Simulation summary

crystal, symmetry, case, functional, remark, result
clean Rh(111), -, "O atom (bonded to 3 Rh of the surface; one of 2 alike) of the adsorbed product of the step O2 → O* + O* (O2 dissociates at its O-O bond), coverage 1.01 × 10¹⁴ cm⁻²", RPBE ΔSCF on r²SCAN+rVV10 geometries, not checked against measurements; the product may have lower forms, "ΔEB(O 1s) relative to O bound to 2 H in H2O(g), with the adsorbate-free work function φ added to the Fermi-referenced EB -5.01 eV"
SiO2 layer on the (111) surface of silicon, -, "O atom (bonded to 2 Si at 1.60 to 1.66 Å with an angle of 150°; 3.7 Å from the defect's centre; 0.9 Å into the amorphous SiO2 from the interface) at a Si dangling bond (backed by three Si, a centre of the Pb family) (charge -1; 0.3 Å into the Si from the interface) in a stack", r²SCAN ΔSCF on HSE06 geometries, atoms' shifts narrowly missed their lab check; one small model of the interface, O 1s binding energy shift relative to the average inside the defect-free amorphous SiO2 -1.33 eV
amorphous oxide with a metal composition of In:Ga:Zn = 4:2:3, -, "O atom (of a hydroxyl; neighbours In at 2.30 Å (which has 6 O), In at 2.33 Å (5 O), In at 2.33 Å (5 O); H at 0.971 Å; 0.97 Å from the defect) at interstitial H (charge -1; as a hydroxyl; nearest metals Zn at 2.5 Å, In at 2.7 Å, In at 2.7 Å, In at 2.9 Å and Ga at 3.1 Å)", r²SCAN ΔSCF, "a learned potential made the glass; it may ionize in a larger cell; metals trap two of the electrons, and in HSE06 such forms are almost never as stable as charge +1; without the cell's charged background, about 0.2 eV higher per unit of positive charge", O 1s core-level binding energy shift relative to the O average in the defect-free film 1.03 eV
amorphous InGaZnO4, -, "O atom (neighbours Zn at 2.06 Å (which has 4 O), In at 2.11 Å (5 O), In at 2.15 Å (5 O), In at 2.24 Å (6 O); 2.32 Å from the defect) at an O vacancy (charge +2; the missing O was bonded to 2 In, 1 Ga and 1 Zn; nearest metals In at 2.3 Å, In at 2.3 Å, Zn at 2.5 Å, Ga at 2.9 Å and Ga at 3.2 Å)", r²SCAN ΔSCF, "not checked against measurements; a learned potential made the glass; without the cell's charged background, about 0.2 eV higher per unit of positive charge", O 1s core-level binding energy shift relative to the O average in the defect-free film 0.81 eV
amorphous oxide with a metal composition of In:Ga:Zn = 1:4:1, -, "O atom (of a hydroxyl; neighbours Ga at 1.86 Å (which has 4 O), Zn at 1.93 Å (4 O); H at 0.994 Å; 0.99 Å from the defect) at interstitial H (charge -1; as a hydroxyl; nearest metals Ga at 2.4 Å, Zn at 2.6 Å, In at 2.8 Å, In at 2.9 Å and Ga at 3.2 Å)", HSE06 ΔSCF on r²SCAN geometries, "a learned potential made the glass; metals trap two of the electrons, and in HSE06 such forms are almost never as stable as charge +1; without the cell's charged background, about 0.2 eV higher per unit of positive charge", O 1s core-level binding energy shift relative to the O average in the defect-free film 0.77 eV
SiO2 on (001)-oriented Si0.75Ge0.25 strained to match the silicon lattice, -, "O atom (bonded to 2 Si at 1.60 to 1.64 Å with an angle of 146°; 3.2 Å from the defect's centre; 0.8 Å into the amorphous SiO2 from the interface) at a Si dangling bond (backed by two Si and one Ge, a model of the Pb1 centre) (charge -1; 0.7 Å into the Si0.75Ge0.25 from the interface) in a stack", r²SCAN ΔSCF on HSE06 geometries, atoms' shifts narrowly missed their lab check; one small model of the interface; the alloy is an ordered stand-in, O 1s core-level shift relative to the same atom in the defect-free structure -0.72 eV
"dried amorphous SiO2 substrate with exposed, strained silicon sites and 1.4 × 10¹⁴ free OH groups per cm²", -, "O atom (in C2H3O2; bonded to C, and to Si of the surface) of reacted acetic acid (split into C2H3O2 (on Si) and H (on O)), coverage 0.69 × 10¹⁴ cm⁻²", r²SCAN ΔSCF on r²SCAN+rVV10 geometries, "not checked against measurements; one small patch, and a learned potential made the glass; the surface is metastable, as it has a lower form; other products may be lower", ΔEB(O 1s) relative to C-bonded O in AcOH gas 0.98 eV; initial-state component of the O 1s binding energy shift with respect to O bound to C in gaseous AcOH 2.01 eV; final-state relaxation contribution to the O 1s chemical shift from oxygen bonded to carbon in the free AcOH molecule -1.03 eV
β-Ga2O3, #12, "interstitial carbon, charge +2, atom: O with 1 C at 1.31 Å and 1 Ga at 1.99 Å, 1.3 Å from the defect", r²SCAN ΔSCF, such values missed their lab check, O 1s BE shift referenced to the same crystallographic site in the pristine host 3.17 eV; O 1s core-level shift with respect to the site-averaged pristine bulk value 2.95 eV; initial-state contribution to the O 1s core-level shift relative to the same site in the perfect crystal 3.04 eV; final-state contribution to the O 1s core-level shift relative to the same site in the perfect crystal 0.13 eV
wurtzite ZnO, -, "tellurium at the oxygen position, charge 0, atom: O with 5 Zn at 2.00 to 2.59 Å, 5.1 Å from the defect", r²SCAN ΔSCF, such values missed their lab check, ΔEB(O 1s) relative to the perfect crystal 0.05 eV; initial-state contribution to the O 1s core-level shift relative to the perfect crystal 0.15 eV; final-state term of the O 1s CLS (referenced to the defect-free bulk) -0.10 eV
cation-terminated In0.5Ga0.5As(001)/Al2O3 heterostructure, -, O atom (bonded to 1 Al at 1.77 Å and 1 Ga at 1.80 Å with an angle of 116°; 1.8 Å from the defect's centre; 0.1 Å into the amorphous Al2O3 from the interface) at a Ga dangling bond (backed by two As and one O) (charge +1; 0.9 Å into the In0.5Ga0.5As from the interface) in a stack, r²SCAN ΔSCF on HSE06 geometries, atoms' shifts narrowly missed their lab check; one small model of the interface; the alloy is an ordered stand-in, O 1s binding energy shift relative to the average inside the defect-free amorphous Al2O3 -0.91 eV
clean Co(0001), -, "O atom (bonded to H and C, and to Co of the surface) of intact adsorbed MeOH, coverage 1.19 × 10¹⁴ cm⁻²", r²SCAN ΔSCF on r²SCAN+rVV10 geometries, not checked against measurements, "core-level O 1s binding-energy shift (relative to O bonded to H and C in gaseous MeOH, after adding the adsorbate-free surface's work function) -0.96 eV; initial-state part of the O 1s shift (relative to O bonded to H and C in gaseous MeOH, after adding the adsorbate-free surface's work function) 2.31 eV; final-state (screening) part of the O 1s shift (relative to O bonded to H and C in gaseous MeOH, after adding the adsorbate-free surface's work function) -3.27 eV"
amorphous oxide with a metal composition of In:Ga:Zn = 10:1:1, -, "O atom (neighbours In at 2.05 Å (which has 5 O), In at 2.17 Å (5 O), In at 2.18 Å (6 O), In at 2.26 Å (6 O); 3.9 Å from the defect) at interstitial H (charge -1; as H on metal; nearest metals In at 1.8 Å, In at 1.9 Å, Ga at 3.1 Å, Ga at 3.3 Å and In at 3.3 Å)", r²SCAN ΔSCF, "not checked against measurements; a learned potential made the glass; usually not the lowest form at this charge; includes a lasting rearrangement of the glass; without the cell's charged background, about 0.2 eV higher per unit of positive charge", O 1s core-level binding energy shift relative to the O average in the defect-free film 0.16 eV
amorphous oxide with a metal composition of In:Ga:Zn = 2:1:2, -, "O atom (neighbours Ga at 1.87 Å (which has 5 O), Zn at 1.97 Å (4 O), In at 2.23 Å (5 O), In at 2.31 Å (6 O); 2.96 Å from the defect) at an O vacancy (charge 0; the missing O was bonded to 2 In and 2 Zn; nearest metals Zn at 1.6 Å, Zn at 1.7 Å, In at 1.9 Å, In at 2.6 Å and Ga at 3.4 Å)", LAK ΔSCF on r²SCAN geometries, not checked against measurements; a learned potential made the glass, O 1s core-level binding energy shift relative to the O average in the defect-free film 0.01 eV
c-Si, -, "substitutional oxygen atom, charge 0, atom: O with 2 Si at 1.69 Å, part of the defect", PBEsol ΔSCF on r²SCAN geometries, such values missed their lab check; one k-point can split like atoms by about 0.3 eV, O 1s core-level binding energy shift relative to interstitial O in charge state 0 0.13 eV
a-HfO2/a-InGaZnO4 stack, -, O atom (bonded to 3 In at 2.07 to 2.18 Å; 2.2 Å from the defect's centre; 4.3 Å into the amorphous InGaZnO4 from the interface) at an O vacancy (charge +2; 5.2 Å into the amorphous InGaZnO4 from the interface) in a stack, r²SCAN ΔSCF on HSE06 geometries, atoms' shifts narrowly missed their lab check; one small model of the interface; includes a wider rearrangement of the stack; atoms move off their sites, O 1s core-level shift relative to the same atom in the defect-free structure 0.35 eV
amorphous oxide of Ga and Zn in the atomic ratio 1:2, -, "O atom (of a hydroxyl; neighbours Ga at 1.85 Å (which has 4 O), Zn at 1.97 Å (4 O); H at 1.010 Å; 1.01 Å from the defect) at interstitial H (charge -1; as a hydroxyl; nearest metals Zn at 2.4 Å, Ga at 2.4 Å, Zn at 2.4 Å, Zn at 2.7 Å and Zn at 2.7 Å)", r²SCAN ΔSCF, "a learned potential made the glass; metals trap two of the electrons, and in HSE06 such forms are almost never as stable as charge +1; without the cell's charged background, about 0.2 eV higher per unit of positive charge", O 1s core-level binding energy shift relative to the O average in the defect-free film 0.75 eV
Al2O3/GaN(0001), -, O atom (bonded to 3 Al at 1.79 to 2.17 Å; 5.1 Å from the defect's centre; 4.7 Å into the amorphous Al2O3 from the interface at the N face (000-1) of GaN) at an O vacancy (charge 0; 4.8 Å into the amorphous Al2O3 from the interface at the Ga face (0001) of GaN) in a stack, HSE06 ΔSCF, atoms' shifts narrowly missed their lab check; one small model of the interface; the glass has partly ordered, O 1s binding energy shift relative to the average inside the defect-free amorphous Al2O3 -0.92 eV
TiN(001)/m-HfO2(010)/TiN(001) stack with 3.7 extra O atoms per nm², -, O atom (bonded to 1 Al at 1.84 Å and 2 Hf at 2.04 to 2.22 Å; bonded to the added Al; 2.0 Å into the monoclinic HfO2(010) from the electrode's outer plane) at Al on Ti's site (in the electrode's outer plane) in a stack, PBEsol ΔSCF on r²SCAN geometries, atoms' shifts narrowly missed their lab check; one small model of the interface, "O 1s core-level shift relative to the same atom in the defect-free structure 0.25 eV; initial-state O 1s binding energy shift relative to the same atom in the defect-free structure -0.19 eV; O 1s chemical shift due to final-state effects, relative to the same atom in the defect-free system 0.44 eV"
amorphous In-Ga-Zn oxide (In:Ga:Zn = 2:3:1), -, "O atom (neighbours Ga at 1.95 Å (which has 4 O), In at 2.22 Å (5 O), In at 2.25 Å (6 O), In at 2.47 Å (5 O); 3.87 Å from the defect) at interstitial H (charge -1; as H on metal; nearest metals Ga at 1.5 Å, Ga at 1.9 Å, Ga at 3.1 Å, Ga at 3.6 Å and In at 3.8 Å)", HSE06 ΔSCF on r²SCAN geometries, "not checked against measurements; a learned potential made the glass; usually not the lowest form at this charge; includes a lasting rearrangement of the glass; without the cell's charged background, about 0.2 eV higher per unit of positive charge", O 1s core-level binding energy shift relative to the O average in the defect-free film -0.27 eV
amorphous oxide with a metal composition of In:Ga:Zn = 1:3:2, -, "O atom (neighbours Ga at 1.83 Å (which has 4 O), Ga at 1.88 Å (4 O), Zn at 2.02 Å (4 O)), pristine structure from quench run 5", HSE06 ΔSCF on r²SCAN geometries, not checked against measurements; a learned potential made the glass, O 1s core-level binding energy shift relative to the O average in the defect-free film -0.13 eV
amorphous oxide of In and Zn in the atomic ratio 1:1, -, "O atom (neighbours Zn at 2.07 Å (which has 4 O), In at 2.13 Å (5 O), In at 2.14 Å (5 O), In at 2.14 Å (5 O); 2.26 Å from the defect) at an O vacancy (charge +2; the missing O was bonded to 4 In; nearest metals In at 2.3 Å, In at 2.3 Å, In at 2.3 Å, In at 2.5 Å and In at 3.3 Å)", LAK ΔSCF on r²SCAN geometries, "not checked against measurements; a learned potential made the glass; the structure isn't a minimum in HSE06; includes a lasting rearrangement of the glass; without the cell's charged background, about 0.2 eV higher per unit of positive charge", O 1s core-level binding energy shift relative to the O average in the defect-free film 0.53 eV
amorphous oxide of Ga and Zn in the atomic ratio 1:1, -, "O atom (neighbours Ga at 1.89 Å (which has 4 O), Ga at 1.94 Å (4 O), Zn at 2.05 Å (5 O), Ga at 2.26 Å (5 O); 3.7 Å from the defect) at an O vacancy holding one H (charge +1; as H on metal; the missing O was bonded to 2 Ga and 2 Zn; nearest metals Zn at 1.6 Å, Zn at 1.9 Å, Ga at 3.1 Å, Zn at 3.1 Å and Ga at 3.2 Å)", HSE06 ΔSCF on r²SCAN geometries, "not checked against measurements; a learned potential made the glass; includes a lasting rearrangement of the glass; without the cell's charged background, about 0.2 eV higher per unit of positive charge", O 1s core-level binding energy shift relative to the O average in the defect-free film 0.39 eV
amorphous oxide of In and Zn in the atomic ratio 2:1, -, O atom (of those within 4 Å) whose 1s level changes most at an O vacancy holding one H (charge -1; with two electrons trapped on metals), r²SCAN ΔSCF, "not checked against measurements; a learned potential made the glass; without the cell's charged background, about 0.2 eV higher per unit of positive charge; most sites may ionize in a larger cell; some sites aren't minima in HSE06; most sites include a lasting rearrangement of the glass; most sites are probably less stable than at charge +1", O 1s ⟨ΔEb⟩ over 4 sites (zero at the mean O binding energy of the film without defects) -0.44 eV; O 1s BE shift vs. the defect-free film's O mean (lowest of 4 sites) -0.81 eV; XPS binding-energy shift of O 1s from the oxygen average in the defect-free film (highest value among 4 sites) 0.00 eV
amorphous ZrO2 film with TiN(001) top and bottom electrodes and 5.2 × 10¹⁴ cm⁻² of extra oxygen, -, O atom (bonded to 2 Ti at 1.92 to 2.09 Å and 1 Zr at 2.03 Å; 2.5 Å from the defect's centre; 1.8 Å into the amorphous ZrO2 from the electrode's outer plane) at interstitial O (1.7 Å into the amorphous ZrO2 from the electrode's outer plane) in a stack, LAK ΔSCF on r²SCAN geometries, atoms' shifts narrowly missed their lab check; one small model of the interface; includes a wider rearrangement of the stack; atoms move off their sites, O 1s core-level shift relative to the same atom in the defect-free structure -0.56 eV
clean Ir(111), -, "O atom (bonded to C, and to Ir of the surface; accepting an H bond from O) of intact adsorbed hexafluoroacetylacetone (enol), coverage 0.98 × 10¹⁴ cm⁻²", RPBE ΔSCF on r²SCAN+rVV10 geometries, not checked against measurements, "core-level O 1s binding-energy shift (relative to O bonded to C in gaseous Hhfac, after adding the adsorbate-free surface's work function) -2.90 eV"
amorphous oxide with a metal composition of In:Ga:Zn = 5:1:6, -, "O atom (neighbours Ga at 1.83 Å (which has 4 O), In at 2.07 Å (5 O), In at 2.19 Å (6 O)), pristine structure from quench run 2", HSE06 ΔSCF on r²SCAN geometries, not checked against measurements; a learned potential made the glass, O 1s core-level binding energy shift relative to the O average in the defect-free film -0.06 eV
amorphous HfO2 on amorphous SiO2, -, mean line of the regular O atoms inside the amorphous SiO2 in a stack, HSE06 ΔSCF, one small model of the interface; includes this model's interface dipole, O 1s CLS vs. mean BE inside a-HfO2 1.75 eV
amorphous oxide of In and Zn in the atomic ratio 1:5, -, "O atom (neighbours Zn at 1.90 Å (which has 4 O), Zn at 1.93 Å (4 O), In at 2.04 Å (4 O); 2.77 Å from the defect) at an O vacancy holding two H (charge 0; as two H on metals; the missing O was bonded to 3 In; nearest metals In at 2.0 Å, In at 2.3 Å, In at 2.8 Å, Zn at 3.5 Å and Zn at 3.6 Å)", r²SCAN ΔSCF, not checked against measurements; a learned potential made the glass, O 1s core-level binding energy shift relative to the O average in the defect-free film -0.28 eV
amorphous oxide of In and Zn in the atomic ratio 1:3, -, "O atom (neighbours Zn at 1.95 Å (which has 4 O), Zn at 2.07 Å (4 O), Zn at 2.08 Å (4 O), In at 2.11 Å (5 O); 2.44 Å from the defect) at an O vacancy (charge 0; the missing O was bonded to 3 In and 1 Zn; nearest metals In at 2.0 Å, In at 2.0 Å, In at 2.7 Å, Zn at 2.7 Å and Zn at 2.9 Å)", LAK ΔSCF on r²SCAN geometries, not checked against measurements; a learned potential made the glass; it may ionize in a larger cell, O 1s core-level binding energy shift relative to the O average in the defect-free film 0.49 eV
clean GaN(10-10) surface, -, "O atom (in C2H5O; bonded to C, and to Ga of the surface) of reacted EtOH (split into C2H5O (on Ga) and H (on N)), coverage 1.01 × 10¹⁴ cm⁻²", r²SCAN ΔSCF on r²SCAN+rVV10 geometries, not checked against measurements; other products may be lower, core-level O 1s binding-energy shift (relative to O bonded to H and C in gaseous EtOH) -3.39 eV; initial-state part of the O 1s shift (relative to O bonded to H and C in gaseous EtOH) -0.74 eV; final-state (screening) part of the O 1s shift (relative to O bonded to H and C in gaseous EtOH) -2.65 eV
tetragonal rutile SnO2, -, "rhodium at the tin position, charge -1, atom: O with 2 Sn at 2.03 to 2.04 Å and 1 Rh at 2.05 Å, 2.1 Å from the defect", r²SCAN ΔSCF, such values missed their lab check, ΔEB(O 1s) relative to the perfect crystal -0.74 eV; initial-state contribution to the O 1s core-level shift relative to the perfect crystal -0.55 eV; final-state term of the O 1s CLS (referenced to the defect-free bulk) -0.19 eV
a-Al2O3/bixbyite In2O3(001), -, O atom (bonded to 3 Al at 1.78 to 2.06 Å; 2.2 Å from the defect's centre; 5.4 Å into the amorphous Al2O3 from the interface) at interstitial H (charge +1; 4.2 Å into the amorphous Al2O3 from the interface) in a stack, PBEsol ΔSCF on HSE06 geometries, atoms' shifts narrowly missed their lab check; one small model of the interface; includes a wider rearrangement of the stack, "O 1s core-level shift relative to the same atom in the defect-free structure 0.73 eV; initial-state O 1s binding energy shift relative to the same atom in the defect-free structure 0.85 eV; O 1s chemical shift due to final-state effects, relative to the same atom in the defect-free system -0.12 eV"